{"formula": "GeSi4C4Sn", "sg": "I-4", "case": "-0.75% uniaxial strain along [001]", "xc": "DFT (r2SCAN)", "remark": "without LO-TO splitting", "highest phonon wavenumber at q = 0 (without LO–TO splitting) [cm^-1]": 765}
{"formula": "AgCd2GaSe2S2", "sg": "Fmm2", "xc": "vdW-DF3-opt2", "formation energy from the elements [eV per atom]": -0.6}
{"formula": "ZnPb5MgTe7", "sg": "R3m, #160", "xc": "hybrid DFT (HSE06)", "calculated lowest direct bandgap [eV]": 1.456}
{"formula": "Al2Sc6CN", "sg": "Fm-3m, #225", "case": "-1.2% uniaxial deformation along [111]", "xc": "MS1", "density of electronic states g(E) within roughly 0.2 eV on either side of the Fermi level [states/eV per atom]": 0.318, "strain energy [meV atom⁻¹]": 1.918, "tension-positive uniaxial stress [GPa]": -2.501}
{"formula": "MgCdTe2", "sg": "P-4m2", "case": "-1.2% biaxial strain in the (001) plane", "xc": "hybrid DFT (HSE06)", "calculated band gap [eV]": 2.3}
{"formula": "Cs2TiF4Cl2", "sg": "C2/m", "case": "at 2 GPa", "xc": "HISS", "remark": "without LO-TO splitting", "highest phonon wavenumber at q = 0 (without LO–TO splitting) [cm^-1]": 605}
{"formula": "elemental chlorine", "sg": "Fmmm, #69", "case": "P = 2 GPa", "xc": "r2SCAN+D3(BJ)", "softest optical mode frequency at q = 0 (negative if unstable) [cm^-1]": -58.20}
{"formula": "magnesium fluorotitanate", "sg": "C2/m, #12", "xc": "r2SCAN+D3(BJ)-ATM", "softest optical mode frequency at q = 0 (negative if unstable) [cm^-1]": -32.76, "mean high-frequency relative permittivity": 2.215, "static refractive index n(0) averaged over directions": 1.488}